DFT results

formula & system & method & remark & result \\
\hline
pristine surface of amorphous Al2O3 & C atom (in C3H9Si; bonded to 3 H and Si; one of 3 alike) of reacted SiMe3Cl (split into C3H9Si (on O) and Cl (on Al)), coverage 0.90 per nm² & r2SCAN ΔSCF on r2SCAN+rVV10 geometries & its lab check passed, but had no case like this; one small patch, and a learned potential made the glass; other products may be lower & C 1s core-level binding energy (CLBE, from the surface's pre-adsorption vacuum level, aligned to one measured peak) 289.63 eV \\
amorphous SiO2 with 4.1 OH per nm² & C atom (in C2H6NSb; bonded to 3 H and N; one of 2 alike) of the adsorbed product of the step O-H* + O-Sb(NMe2)2* → (O)2Sb(NMe2)* + HNMe2 (earlier: Sb(NMe2)3 binds at O-H and loses NMe2 as HNMe2), coverage 0.69 per nm² & PBEsol ΔSCF on r2SCAN+rVV10 geometries & its lab check passed, but had no case like this; one small patch, and a learned potential made the glass; the surface is metastable, as it has a lower form; the product may have lower forms; less sure, as electrons probably drifted into a level that the hole pulls down & C 1s core-level binding energy (CLBE, from the surface's pre-adsorption vacuum level, aligned to one measured peak) 291.17 eV \\
bare β-Si3N4(0001) & C atom (bonded to 3 H and N; one of 8 alike) of intact adsorbed Zr(NMe2)4, coverage 0.67 per nm² & HSE06 ΔSCF on r2SCAN+rVV10 geometries & its lab check passed, but had no case like this; the surface is metastable, as it has a lower form; partly dissociated, with a bond stretched by over 18% & C 1s core-level binding energy (CLBE, from the surface's pre-adsorption vacuum level, aligned to one measured peak) 291.28 eV \\
surface-hydroxylated bixbyite-structured Y2O3(111) bearing 3.1 bridge-bonded OH per nm² & C atom (in C2H6In; bonded to 3 H and In; C-In 2.17 Å) of the adsorbed product of the step O-H* + InMe3 → O-InMe2* + CH4, coverage 0.52 per nm² & HSE06 ΔSCF on r2SCAN+rVV10 geometries & its lab check passed, but had no case like this; the product may have lower forms & C 1s core-level binding energy (CLBE, from the surface's pre-adsorption vacuum level, aligned to one measured peak) 287.72 eV \\
pristine (-111) facet of m-ZrO2 & C atom (in C2H6N; bonded to 3 H and N; C-N 1.43 Å) of the adsorbed product of the step Hf(NMe2)3* → Hf(NMe2)2* + NMe2* (earlier: Hf(NMe2)4 dissociates at its bond to NMe2), coverage 0.75 per nm² & HSE06 ΔSCF on r2SCAN+rVV10 geometries & its lab check passed, but had no case like this; the product may have lower forms & C 1s core-level binding energy (CLBE, from the surface's pre-adsorption vacuum level, aligned to one measured peak) 291.14 eV \\
bare C54-phase TiSi2(001) & C atom (bonded to 3 H and C; one of 6 alike) of intact adsorbed Ti(OiPr)4, coverage 0.64 per nm² & PBEsol ΔSCF on r2SCAN+rVV10 geometries & its lab check passed, but had no case like this; the thin slab distorts; the surface is metastable, as it has a lower form; the hole is probably overscreened in this small cell; a charge-transfer final state, so the main line may lie higher & BE(C 1s) relative to the Fermi edge with single-line experimental calibration 285.29 eV \\
bare Al(111) slab & C atom (bonded to 2 C and O, and to Al of the surface) of intact adsorbed hexafluoroacetylacetone (enol), coverage 0.91 per nm² & PBEsol ΔSCF on r2SCAN+rVV10 geometries & its lab check passed, but had no case like this & BE(C 1s) relative to the Fermi edge with single-line experimental calibration 286.24 eV \\
clean AlN(10-10) & C atom (in C4H10Al; bonded to 2 H, C and Al) of reacted AlEt3 (split into C4H10Al (on Al and N) and C2H5 (on Al)), coverage 1.08 per nm² & r2SCAN ΔSCF on r2SCAN+rVV10 geometries & its lab check passed, but had no case like this; other products may be lower & C 1s core-level binding energy (CLBE, from the surface's pre-adsorption vacuum level, aligned to one measured peak) 289.05 eV \\
bare anatase TiO2(101) & C atom (bonded to H, N and 2 C; one of 2 alike) of intact adsorbed SiH3(NiPr2), coverage 0.86 per nm² & HSE06 ΔSCF on r2SCAN+rVV10 geometries & its lab check passed, but had no case like this & C 1s core-level binding energy (CLBE, from the surface's pre-adsorption vacuum level, aligned to one measured peak) 291.16 eV \\
hydroxylated monoclinic HfO2(-111) surface (2.3 terminal OH/nm², 2.3 bridging OH/nm²) & C atom (in C4H12N2Sb; bonded to 3 H and N; 1.2 Å above the adsorbate-free surface's top heavy atom) of the adsorbed product of the step O-H* + Sb(NMe2)3 → O-Sb(NMe2)2* + HNMe2, coverage 0.76 per nm² & HSE06 ΔSCF on r2SCAN+rVV10 geometries & its lab check passed, but had no case like this; the product may have lower forms; less sure, as electrons probably drifted into a level that the hole pulls down & C 1s core-level binding energy (CLBE, from the surface's pre-adsorption vacuum level, aligned to one measured peak) 290.44 eV \\
clean Ge(100)-p(2×2) with buckled dimers & C atom (in C2H5; bonded to 3 H and C) of reacted AlEt3 (split into C4H10Al (on Ge) and C2H5 (on Ge)), coverage 0.78 per nm² & r2SCAN ΔSCF on r2SCAN+rVV10 geometries & its lab check passed, but had no case like this; other products may be lower & C 1s core-level binding energy (CLBE, from the surface's pre-adsorption vacuum level, aligned to one measured peak) 289.26 eV \\
bare Ta(110) & C atom (bonded to 3 H and Si; one of 3 alike) of intact adsorbed SiMe3Cl, coverage 0.81 per nm² & r2SCAN ΔSCF on r2SCAN+rVV10 geometries & its lab check passed, but had no case like this; at best metastable, as a reacted form is lower; the hole is probably overscreened in this small cell; a charge-transfer final state, so the main line may lie higher & BE(C 1s) relative to the Fermi edge with single-line experimental calibration 285.09 eV \\
bare W(110) slab & C atom (bonded to 2 H and 2 C; one of 2 alike) of intact adsorbed trimethyl(pyrrolidino)silane, coverage 0.88 per nm² & PBEsol ΔSCF on r2SCAN+rVV10 geometries & its lab check passed, but had no case like this & BE(C 1s) relative to the Fermi edge with single-line experimental calibration 285.47 eV \\
clean MgO(100) & C atom (bonded to 3 H and C; one of 3 alike) of intact adsorbed AlEt3, coverage 0.71 per nm² & PBEsol ΔSCF on r2SCAN+rVV10 geometries & its lab check passed, but had no case like this & C 1s core-level binding energy (CLBE, from the surface's pre-adsorption vacuum level, aligned to one measured peak) 288.97 eV \\
bare Cu(111) & C atom (bonded to 3 H and C; one of 4 alike) of intact adsorbed SiH2(NEt2)2, coverage 0.67 per nm² & PBEsol ΔSCF on r2SCAN+rVV10 geometries & its lab check passed, but had no case like this; the hole is probably overscreened in this small cell; a charge-transfer final state, so the main line may lie higher & BE(C 1s) relative to the Fermi edge with single-line experimental calibration 285.35 eV \\
surface-hydroxylated bixbyite-structured In2O3(111) bearing 3.4 bridge-bonded OH per nm² & C atom (in C2H6InO; bonded to 3 H and O) of the adsorbed product of the step O-InMe2* + H2O2 → O-InMe(OMe)* + H2O (earlier: InMe3 binds at O-H and loses Me as CH4), coverage 0.56 per nm² & r2SCAN ΔSCF on r2SCAN+rVV10 geometries & its lab check passed, but had no case like this; the product may have lower forms & C 1s core-level binding energy (CLBE, from the surface's pre-adsorption vacuum level, aligned to one measured peak) 290.49 eV \\